First-principles data

crystal, case, method, remark, "E_removal (easiest site found, any ligands from the surface) [eV]"
"initially bare Si(111), with adatoms and rest atoms (2×2), after adsorbing 1.3 H per nm²", "removal of one surface atom as SiH(g), 1.53 nm² cell", RPBE//r2SCAN+rVV10, not checked against measurements; an upper bound, 5.55